Q: What does DFT-r2SCAN give for Nb diffusion in bulk hcp Ru (remark: this method missed its lab check)?
A: The energy of the substitutional Nb above the most stable state of Nb there is 0.00 eV and the energy of the pair of substitutional Nb and a vacancy on Ru sites above the most stable state of Nb there is 2.68 eV.